DFT results

| Compound | Space group | System | Functional | Remark | Result |
|---|---|---|---|---|---|
| Ag | - | -0.75% biaxial strain in the (111) plane | MS-PBEl | doubtful: the k-mesh, or the interpolation on it, may be too coarse | energy relative to the unstrained cell 1.042 meV/atom; mean in-plane stress, positive in tension -1.450 GPa |
| Ge7Sn | P-43m, no. 215 | - | GFN1-xTB (tight binding) | - | volume 25 Å³ per atom |
| ZrMoSi2C4 | P3m1 | P3m1 order with 30% unlike pairs | r²SCAN+D3(BJ)-ATM | doubtful: the average over energy may be far from the value at the Fermi level itself, and can even change the other way | density of states within about 0.4 eV of the Fermi level 0.323 states/eV per atom |
| Ir2Pd2SbAs | P4mm, no. 99 | - | v2-sregTM | - | density of states within about 0.2 eV of the Fermi level 0.153 states/eV per atom |
| IrCo3Al4 | P4/mmm | - | PET-OMat-S (machine-learned potential) | - | elastic constant C44 131.3 GPa; Poisson's ratio (Hill average) 0.259; longitudinal speed of sound in a polycrystal 6.359 km/s; transverse speed of sound in a polycrystal 3.629 km/s; elastic Debye temperature 522.0 K |
| Zr2RuNiBi2 | I-42d, no. 122 | - | SevenNet-0 (machine-learned potential) | - | bulk modulus 114 GPa |
| V4O9 | Pnma | +0.5% uniaxial strain along [010] | DFT-r2SCAN | - | net magnetic moment 0.2 μB per atom |
| K2HgSiTe4 | I-42m, no. 121 | - | mBJ | - | hole mass (harmonic mean over directions) 0.923 m_e |
| V2Ir3Zn | P4/mmm, no. 123 | - | DFT-PBEsol | - | density of states within about 0.2 eV of the Fermi level 0.886 states/eV per atom |
| Cr8Ir | I4/mmm, no. 139 | - | MVS | - | density of states within about 0.2 eV of the Fermi level 0.977 states/eV per atom |
| TaCu3 | Fm-3m, no. 225 | - | DFT (LDA) | - | density of states within about 0.2 eV of the Fermi level 0.365 states/eV per atom; mean Fermi velocity 4.491 10⁵ m/s |
| Sr4Hf3O10 | I4/mmm | -0.5% biaxial strain in the (110) plane | MACE-MPA-0 (machine-learned potential) | - | volume 15 Å³ per atom |